gallium(III) nitride (GaN), Co_Ga center, charge +1, spin 5/2, about C3v symmetry, nucleus: Co with 4 N at 1.90 to 1.91 Å, part of the defect and with the most spin by DD-PBE0 on HSE06 geometries → spin density integrated over the atom's Voronoi cell 3.101 electrons